Calculated properties

Pb4Sn4S4Te3Se [Cm]; PET-OMat-S (machine-learned potential); bulk elastic modulus 29 GPa
RhNiAl2 [P4/mmm, #123]; HSE06; bulk elastic modulus 190 GPa
TaNb12Sb3 [Pmmm]; PET-OMat-S (machine-learned potential); bulk elastic modulus 158 GPa
Nb3Al8 [C2/m]; PET-OMAD-S (machine-learned potential); bulk elastic modulus 121 GPa
Ti2Co3Ir3 [R-3m, #166]; HSE06; bulk elastic modulus 281 GPa
cubic perovskite potassium niobate; LDA; bulk elastic modulus 209 GPa; vs experiment: KNbO3 (perovskite, Amm2): bulk modulus = 138 GPa
Ti4AgZn [P4/mmm, #123]; PBEsol; bulk elastic modulus 124 GPa
Sc6Al2N [Fm-3m, #225]; PET-OMAD-S (machine-learned potential); bulk elastic modulus 78 GPa
Cu4Zn4Al [I4/mmm, #139]; PET-MAD-S 1.6 (machine-learned potential); bulk elastic modulus 113 GPa
Y3Au4Ga2 [C2/m, #12]; PBEsol; bulk elastic modulus 103 GPa
ordered Rb2S0.5Se0.5 [P4/mmm, #123]; PBEsol; bulk elastic modulus 16 GPa
La12PdAuIn4 [P-62m, #189]; HSE06; bulk elastic modulus 38 GPa